DFT results

Measurements on Ag3Sn (Pmmn) find a band gap of 0 eV (a metal, no gap). Calculations on orthorhombic Ag3Sn with r²SCAN yield a theoretical Eg^SOC of 0.00 eV.

Calculations on Cs3La2PaSe6 in C2/m with r2SCAN+rVV10 yield a theoretical Eg^SOC of 0.00 eV.

Calculations on CuScTe2 in P2/m with r2SCAN+rVV10 yield a theoretical Eg^SOC of 0.00 eV.

With r²SCAN, we obtain for Pt3Au in R-3m a theoretical Eg^SOC of 0.00 eV.